compound, symmetry, system, theory, remark, result
OsAl, Pm-3m, Ta substituting for Al (Ta_Al), RPBE on r2SCAN geometries, not checked against measurements, solution energy of Ta relative to bulk Ta and bulk Al -0.67 eV
PtAl2, Fm-3m, "Nb substituting for Pt (Nb_Pt), chemical potentials bounded by the elemental phases or spontaneous vacancy formation, competing compounds not considered", RPBE on r2SCAN geometries, not checked against measurements, "defect formation energy of dissolved Nb, Pt-rich chemical potentials, bulk Nb reference 4.51 eV; defect formation energy of dissolved Nb, Al-rich chemical potentials, bulk Nb reference 1.88 eV"
RuTi, Pm-3m, Ag substituting for Ti (Ag_Ti), RPBE on r2SCAN geometries, not checked against measurements; may not be converged with the cell's size, solution energy of Ag relative to bulk Ag and bulk Ti 2.53 eV
NiSi, Pnma, interstitial Nb, optB86b-vdW on r2SCAN geometries, not checked against measurements; it pushes an atom of Ni off its site, "dissolution energy of Nb, referenced to bulk Nb 2.34 eV"
amorphous TiO2, -, "one triplet O2 molecule, at one cell's lowest site, centred 1.99 Å from the nearest atom of the undisturbed glass, closest contact O to O 2.39 Å", r2SCAN+rVV10, not checked against measurements; a learned potential made the glass; the search can miss sites where the gas takes an electron or reacts, "insertion energy (from the gas phase, negative when bound) 0.81 eV; zero-point energy correction to the solution energy 0.06 eV"
ZrN, Fm-3m, Be in an interstitial position (Be_i), RPBE on r2SCAN geometries, not checked against measurements, "dissolution energy of Be, referenced to bulk Be 4.42 eV"
HfO2 in non-crystalline form, -, "one triplet O2 molecule, lowest-energy site in one cell, centered 2.08 Å from the nearest atom of the pristine glass, shortest O–O contact 2.29 Å", PBE0-D3(BJ) on r2SCAN+rVV10 geometries, "not checked against measurements; a learned potential made the glass; bonds of the glass change; the search can miss sites where the gas takes an electron or reacts; the gas is partly an ion, which semilocal DFT favours", "insertion energy (from the gas phase, negative when bound) 1.61 eV"
Fe, Im-3m, "B at a vacancy trap site, ferromagnetic state, 14-fold Fe-coordinated B, including the cost of creating the vacancy, B2H6 as B source and H2 as by-product", RPBE, not checked against measurements, solution energy without ZPE correction 0.78 eV; ZPE-corrected solution energy 0.39 eV
W2C, P-31m, Ge on W's site, optB86b-vdW on r2SCAN geometries, not checked against measurements, solution energy of Ge relative to bulk Ge and bulk W 2.87 eV
Al, Fm-3m, Fe on Al's site, DFT-r2SCAN, not checked against measurements, "dissolution energy of Fe, referenced to bulk Fe -0.19 eV"
V2N, P-31m, Os in an interstitial position (Os_i), optB86b-vdW on r2SCAN geometries, not checked against measurements, "dissolution energy of Os, referenced to bulk Os 5.31 eV"
Ni2Si, Pnma, "interstitial S, most stable site, S next to 4 Ni and 2 Si, S taken from H2S with release of H2", DFT-r2SCAN, "not checked against measurements; the small cell strains the interstitial, raising its energy", solution energy without ZPE correction 4.66 eV; ZPE-corrected solution energy 4.58 eV
TaSi2, P6222, "P bound to the Ta vacancy, 7 Si and 2 Ta around the P atom, energy to form the vacancy counted, P2 gas as the P source, removed Ta placed in a pure Ta reservoir", RPBE on rescaled r2SCAN geometries, not checked against measurements, solution energy without ZPE correction 3.42 eV; solution energy including r2SCAN zero-point energy 3.44 eV
Mo2C, Pbcn, "Bi substituting for C (Bi_C), chemical potentials bounded by the elemental phases or spontaneous vacancy formation, competing compounds not considered", RPBE on r2SCAN geometries, not checked against measurements, "defect formation energy of dissolved Bi, Mo-rich chemical potentials, bulk Bi reference 8.34 eV; defect formation energy of dissolved Bi, C-rich chemical potentials, bulk Bi reference 8.89 eV"
TaN, P-62m, "Cu substituting for Ta (Cu_Ta), most stable of the symmetry-inequivalent sites, chemical-potential limits from the pure elements or the onset of spontaneous vacancies, other compounds neglected", PBEsol on r2SCAN geometries, not checked against measurements; may not be converged with the cell's size, "defect formation energy of dissolved Cu, Ta-rich chemical potentials, bulk Cu reference 3.40 eV; defect formation energy of dissolved Cu, N-rich chemical potentials, bulk Cu reference 0.71 eV"
ScAl, Pm-3m, Ge substituting for Sc (Ge_Sc), PBEsol on r2SCAN geometries, not checked against measurements, solution energy of Ge relative to bulk Ge and bulk Sc 1.28 eV
NiSi2, Fm-3m, Cu on Si's site, optB86b-vdW on r2SCAN geometries, not checked against measurements, solution energy of Cu relative to bulk Cu and bulk Si -0.37 eV
lanthanum interstitial in amorphous ZrB2, -, "initial guess: largest voids, structure relaxed, mean across sites", RPBE on r2SCAN geometries, not checked against measurements; a learned potential made the glass, heat of solution relative to bulk La 2.08 eV
IrO2, P42/mnm, Li substituting for Ir (Li_Ir), PBEsol on r2SCAN geometries, not checked against measurements, solution energy of Li relative to bulk Li and bulk Ir -1.61 eV
VN, P-6m2, "Cl bound to the N vacancy, 6 V and 8 N around the Cl atom, energy to form the vacancy counted, Cl2 gas as the Cl source, removed N placed in a pure N reservoir", DFT-r2SCAN, not checked against measurements, solution energy without ZPE correction 4.20 eV; ZPE-corrected solution energy 4.27 eV
CoSi, P213, "N trapped at a vacancy of Si, N next to 3 Co, including the vacancy's formation, N taken from N2 gas, removed Si referred to the pure element", DFT-r2SCAN, not checked against measurements, solution energy without ZPE correction 3.95 eV; ZPE-corrected solution energy 3.96 eV
RhSi, Pnma, "interstitial C, most stable site, C next to 3 Si and 2 Rh, host Si displaced off the lattice sites, C taken from diamond", DFT-r2SCAN, not checked against measurements, solution energy without ZPE correction 3.22 eV
cobalt interstitial in amorphous GeO2, -, "charge state q = 0, lowest-energy site per supercell, averaged over supercells", DD-PBE0 on r2SCAN geometries, not checked against measurements; a learned potential made the glass, E_sol vs. isolated Co atom -3.37 eV
an extra Co atom in amorphous Al2SiO5, -, "charge 0, mean over cells' lowest sites", PBEsol on r2SCAN geometries, not checked against measurements; a learned potential made the glass, heat of solution relative to bulk Co 2.90 eV; E_sol vs. isolated Co atom -2.92 eV
TiSi, Pnma, "I bound to the Ti vacancy, I (6 Si, 4 Ti neighbours), host Si moved off lattice sites, vacancy formation included, I vs. I2 gas, Ti vs. elemental Ti", r2SCAN+rVV10 on rescaled r2SCAN geometries, not checked against measurements, solution energy without ZPE correction 6.08 eV; solution energy including r2SCAN zero-point energy 6.11 eV
TiSi2, Fddd, Cd substituting for Ti (Cd_Ti), DFT-r2SCAN, not checked against measurements, solution energy of Cd relative to bulk Cd and bulk Ti 4.25 eV
an extra Zn atom in amorphous Ru80P20, -, "relaxed from the largest voids, mean over sites", PBEsol on r2SCAN geometries, not checked against measurements; a learned potential made the glass, heat of solution relative to bulk Zn 0.46 eV
IrAl, Pm-3m, Hf substituting for Al (Hf_Al), RPBE on r2SCAN geometries, not checked against measurements, solution energy of Hf relative to bulk Hf and bulk Al 0.59 eV
Ta, Im-3m, "P at a vacancy trap site, vacancy creation plus P insertion from a P2 gas reservoir, P–Ta coordination number 14", PBEsol on rescaled r2SCAN geometries, not checked against measurements, solution energy without ZPE correction -1.65 eV; solution energy including r2SCAN zero-point energy -1.65 eV
CoSi2, Fm-3m, "B bound to the Si vacancy, B with 4 Co and 3 Si neighbors, incl. vacancy formation, μ_B from α-rhombohedral B, μ_Si from pure Si", PBEsol on rescaled r2SCAN geometries, not checked against measurements, solution energy without ZPE correction 1.93 eV
VC, Fm-3m, "B in an interstitial position (B_i), lowest-energy site, B coordinated by 4 C and 4 V, B from B2H6 with H2 as by-product", RPBE on rescaled r2SCAN geometries, "not checked against measurements; run without spin, though r2SCAN would give the crystal moments", solution energy without ZPE correction 1.70 eV; solution energy including r2SCAN zero-point energy 1.41 eV
Mo3Si, Pm-3n, "P bound to the Si vacancy, phosphorus absorbed from gaseous P2 at a site bordered by 12 Mo, counting the cost of creating the vacancy by moving one Si to its elemental phase", PBEsol on rescaled r2SCAN geometries, not checked against measurements, solution energy without ZPE correction -0.63 eV; solution energy including r2SCAN zero-point energy -0.61 eV